First-principles data

When the reaction [C2H5O]* + Hf(NEtMe)4 → NEtMe* + [C2H5O]Hf(NEtMe)3 (Hf(NEtMe)4 = tetrakis(ethylmethylamido)hafnium) at a full inhibitor layer of ethanol (bound by EtOH + OH* → C2H5O* + H2O; 5.9 per nm²) on amorphous HfO2 with 6.7 OH per nm² (1.19 nm² cell) is calculated with optB88-vdW//r2SCAN+rVV10 (remark: not checked against measurements; crowded by its periodic images; from a constrained structure, not a true saddle; one patch of a glass that a learned potential made), the E<sub>TS</sub> − E<sub>IS</sub>, with the adsorbed state as initial state (IS) is 2.98 eV.